Relaxed structures from a DFT study of the recoil ejection of H from the surface of a rearranged form of amorphous SiO2 with OH, then modified (added HCl: 0.7 per nm²)

They can include metastable forms, forms that only their symmetry keeps from distorting, and reference structures, such as a clean host or a free molecule. Many lattices were held, and may come from another functional. Learned potentials proposed many of the starting structures, and made any amorphous part.

A slab (1 Cl, 13 H, 60 O and 29 Si atoms), relaxed in PBEsol with the first 34 atoms held:
103
Lattice="12.0481 0 0 -0.1842 12.0409 0 0 0 25" pbc="T T F"
H 6.495 8.504 2
H 1.397 2.37 2.221
H 5.891 4.253 2.189
H 11.44 11.547 2.236
O 0.269 11.591 2.618
O 0.771 2.226 2.933
O 8.161 3.645 3.092
H 10.633 4.226 3.212
Si 6.606 3.958 3.436
Si 6.571 8.685 3.449
Si 0.771 0.764 3.654
O 7.192 10.182 3.743
H 2.94 4.14 3.884
Si 9.444 3.98 4.027
O 5.941 2.668 4.147
O 7.549 7.546 4.092
O 5.076 8.57 4.086
O 2.237 0.405 4.21
O 6.488 5.182 4.481
O 9.145 0.083 4.704
O 11.695 0.874 4.784
O 9.067 5.368 4.81
O 3.884 10.753 4.875
O 9.703 2.679 4.951
Si 7.654 6.183 4.968
Si 7.948 10.878 5
Si 3.326 0.06 5.346
Si 10.2 1.178 5.301
Si 4.285 9.267 5.312
O 8.806 9.659 5.647
O 2.968 8.441 5.835
O 6.863 11.426 6.101
O 5.329 9.28 6.562
O 2.308 11.819 6.685
Si 2.829 4.258 5.343
O 4.441 1.177 5.636
Si 5.249 2.564 5.602
O 2.665 5.846 5.584
O 4.241 3.767 5.987
O 1.632 3.405 6.072
O 7.449 6.436 6.544
O 6.467 2.654 6.631
Si 2.962 7.025 6.637
O 10.24 1.125 6.947
Si 9.24 9.614 7.246
O 4.444 6.899 7.327
Si 1.062 3.201 7.593
O 11.488 3.356 7.575
O 10.724 10.196 7.561
O 8.82 3.299 7.683
O 9.199 8.063 7.724
Si 7.016 11.561 7.727
O 1.805 6.984 7.763
Si 10.195 2.447 7.92
Si 7.389 2.558 7.92
Si 7.934 7.068 7.945
Si 5.202 8.255 7.862
O 8.138 10.456 8.127
Si 2.087 0.215 8.198
O 7.731 0.989 8.192
O 1.456 1.731 8.171
O 1.622 4.41 8.534
O 6.648 7.904 8.498
O 5.615 11.386 8.531
O 0.849 11.144 8.749
O 8.372 5.944 9.012
Si 1.404 5.964 8.967
Si 11.447 10.432 9.029
O 4.304 8.87 9.061
O 3.407 0.282 9.153
O 6.598 3.182 9.193
O 11.907 6.329 9.336
O 10.198 2.027 9.514
H 10.569 0.255 9.76
O 11.518 8.969 9.752
Si 4.672 11.914 9.764
O 10.576 11.366 10.032
O 2.334 6.263 10.27
Si 11.424 7.483 10.403
O 5.542 1.135 10.547
Si 6.502 2.438 10.647
Si 8.865 5.808 10.558
Si 4.203 9.128 10.665
O 9.486 4.324 10.773
Si 9.537 2.701 10.886
O 9.936 7.006 10.888
O 4.504 10.72 10.86
O 8.033 2.085 11.099
O 2.698 8.767 11.181
O 7.543 5.896 11.542
H 6.98 6.701 11.46
Si 2.055 7.298 11.519
O 5.263 8.188 11.51
O 5.856 3.516 11.709
O 0.43 7.46 11.664
H 6.374 4.365 11.767
O 10.487 2.34 12.142
H 4.803 7.731 12.25
H 10.754 1.417 12.291
H 4.386 3.606 12.301
Cl 3.145 3.652 12.845
O 2.833 6.755 12.837
H 2.893 5.767 12.943

A slab (1 Cl, 13 H, 60 O and 29 Si atoms), relaxed in RPBE with the first 34 atoms held:
103
Lattice="12.0481 0 0 -0.1842 12.0409 0 0 0 25" pbc="T T F"
H 6.495 8.504 2
H 1.397 2.37 2.221
H 5.891 4.253 2.189
H 11.44 11.547 2.236
O 0.269 11.591 2.618
O 0.771 2.226 2.933
O 8.161 3.645 3.092
H 10.633 4.226 3.212
Si 6.606 3.958 3.436
Si 6.571 8.685 3.449
Si 0.771 0.764 3.654
O 7.192 10.182 3.743
H 2.94 4.14 3.884
Si 9.444 3.98 4.027
O 5.941 2.668 4.147
O 7.549 7.546 4.092
O 5.076 8.57 4.086
O 2.237 0.405 4.21
O 6.488 5.182 4.481
O 9.145 0.083 4.704
O 11.695 0.874 4.784
O 9.067 5.368 4.81
O 3.884 10.753 4.875
O 9.703 2.679 4.951
Si 7.654 6.183 4.968
Si 7.948 10.878 5
Si 3.326 0.06 5.346
Si 10.2 1.178 5.301
Si 4.285 9.267 5.312
O 8.806 9.659 5.647
O 2.968 8.441 5.835
O 6.863 11.426 6.101
O 5.329 9.28 6.562
O 2.308 11.819 6.685
Si 2.801 4.273 5.334
Si 5.242 2.584 5.616
O 2.614 5.868 5.568
O 4.442 1.184 5.653
O 4.221 3.792 5.989
O 1.598 3.424 6.078
O 7.464 6.405 6.565
O 6.443 2.706 6.674
Si 2.951 7.022 6.651
O 10.255 1.158 6.966
O 4.451 6.877 7.327
Si 9.264 9.605 7.254
Si 1.063 3.217 7.625
O 11.485 3.412 7.633
O 10.76 10.178 7.591
O 8.805 3.323 7.733
O 9.224 8.043 7.722
Si 7.022 11.56 7.741
O 1.829 6.977 7.829
Si 5.204 8.243 7.877
Si 10.194 2.474 7.969
Si 7.363 2.583 7.974
Si 7.951 7.05 7.971
O 8.166 10.464 8.146
Si 2.105 0.219 8.213
O 7.712 1 8.21
O 1.444 1.73 8.188
O 6.662 7.907 8.511
O 1.685 4.389 8.592
O 5.625 11.361 8.564
O 0.891 11.133 8.795
Si 1.458 5.944 9.051
O 8.38 5.96 9.093
O 4.306 8.818 9.117
Si 11.488 10.406 9.072
O 3.428 0.311 9.176
O 6.578 3.188 9.275
O 11.95 6.289 9.435
O 10.208 2.066 9.581
H 10.587 0.191 9.847
O 11.607 8.946 9.799
Si 4.685 11.907 9.806
O 10.602 11.312 10.111
O 2.39 6.223 10.378
Si 11.476 7.474 10.487
O 5.57 1.103 10.619
Si 6.493 2.44 10.745
Si 8.882 5.852 10.654
Si 4.26 9.104 10.731
O 9.519 4.364 10.888
O 4.49 10.716 10.911
Si 9.56 2.731 10.978
O 9.963 7.059 10.963
O 8.043 2.117 11.204
O 2.798 8.699 11.348
O 5.425 8.235 11.541
H 7.04 6.782 11.568
O 7.591 5.981 11.678
Si 2.097 7.241 11.656
O 5.752 3.431 11.836
O 0.465 7.449 11.774
H 6.215 4.282 11.985
O 10.527 2.354 12.239
H 10.77 1.426 12.381
H 5.116 7.946 12.419
H 4.019 3.316 12.625
O 2.788 6.683 13.029
Cl 2.854 3.287 13.225
H 2.697 5.732 13.234
